Q: What does r2SCAN give for Ca_Ga–Mg_Ga in wurtzite gallium nitride (space group P63mc, #186)?
A: The lowest energy found relative to the nearest pair (charge -2, 4.5 Å apart) is -0.23 eV.

Task: estimate the r2SCAN result for a Lu2Cr2C3(1 0 0) slab (space group C2/m, #12) (terminated by half a plane of C, with Lu beneath).
Answer: surface energy 2.2 J/m2

Q: What does HSE06 give for the point defect Ti_Al in alpha-alumina (space group R-3c, #167)?
A: The transition level above valence band (+1/0) is 4.02 eV, the transition level below conduction band (+1/0) is 4.07 eV, the transition level above valence band (0/-1) is 6.20 eV and the transition level below conduction band (0/-1) is 1.90 eV.

Q: What does r2SCAN with HSE06 band edges give for B on P's site in zinc-blende BP (space group F-43m) (remark: further charges may be stable)?
A: The transition level above valence band (-1/-2) is 1.24 eV and the transition level below conduction band (-1/-2) is 0.73 eV.

Q: What does r2SCAN give for a neutral Pd vacancy in Pd2Si (space group P-62m) (site 3f at 0.39 0 0, Pd-rich)?
A: The defect formation energy is 1.6 eV.

Task: estimate the HSE06 result for the (01-18) surface of As2Te2Se (space group R-3m) (ending in Te over As, from the bulk band edges).
Answer: electron affinity 4.3 eV

Q: What does DD-RSH-CAM give for the point defect V_S in magnesium thioaluminate (space group R-3m, #166) (remark: further charges may be stable)?
A: The transition level above valence band (+2/0) is 1.80 eV and the transition level below conduction band (+2/0) is 1.95 eV.

Q: What does r2SCAN+rVV10 with HSE06 band edges give for the point defect O_P in Sr2CaP2 (space group Ibam, #72) (at the defect's most favorable μ limit)?
A: The formation energy with Fermi level at valence band top (charge +1) is 0.91 eV, the formation energy with Fermi level at valence band top (charge 0) is 1.99 eV and the formation energy with Fermi level at valence band top (charge -1) is 3.75 eV.

Task: estimate the HSE06 result for Pb2PuI6 (space group C2/m, #12).
Answer: calculated layer band gap 0.95 eV

Task: estimate the r2SCAN with HSE06 band edges result for the point defect Mg_Y in Y3ScO6 (space group Cmc21, #36) (8b (0.2, 0.39, 0.05)).
Answer: unpaired electrons (charge +1) 0.00, unpaired electrons (charge 0) 1 and unpaired electrons (charge -1) 0.00

Task: estimate the r2SCAN with HSE06 band edges result for the point defect Co_Ta in fergusonite yttrium tantalate (space group C2/c, #15) (at the defect's most favorable μ limit).
Answer: formation energy with Fermi level in mid gap 0.74 eV

Q: What does r2SCAN give for a La6RhGe2S14(0 1 0) slab (space group P1, #1) (S-terminated, with S and La beneath)?
A: The mean surface energy is 0.68 J/m², the empty surface states below conduction bottom is 0.13 eV and the mean tensile surface stress averaged over directions is 0.8 N/m.